Computed values

LuGeNO2 in Imma; r2SCAN meta-GGA; computed lowest direct bandgap 2.034 eV
UNi5Si3 (uranium nickel silicide) in P4/mmm; DFT (PBEsol) (remark: doubtful); net magnetization 0.28 Bohr magnetons per atom
Mg2CdZnO4 (magnesium cadmium zinc oxide) in P3m1, biaxially strained by +2.4% in the (0001) plane, cell otherwise fixed; HISS; computed lowest direct bandgap 3.021 eV; hole effective mass (harmonic mean over directions) 1.260 m_0
Ga2IBr in C2/m, -1.6% equibiaxial strain in (001); HSE06+D3; cell volume per atom 35.5 Å3/atom
gamma''-NbNi3, uniaxial [001] strain of +2%, laterally clamped; mTASK; electronic DOS in a window of about ±0.2 eV centered on the Fermi energy 0.377 states/eV per atom; Fermi-surface average of vF 4.436 10⁵ m/s
Gd3Pt2AuIn3 intermetallic in P-62m, keeping the La3Pt2AuIn3 lattice; DFT-LDA; computed electronic band gap 0.00 eV
MgLa2Co2 in Cmmm, spins ferromagnetic; SCAN+rVV10 (remark: doubtful: it includes the strain energy of another functional's geometry); ΔEf -0.05 eV/atom
WSSe in P3m1, P3m1 order with 13% unlike pairs; rev-vdW-DF2; cell volume per atom 19.3 Å3/atom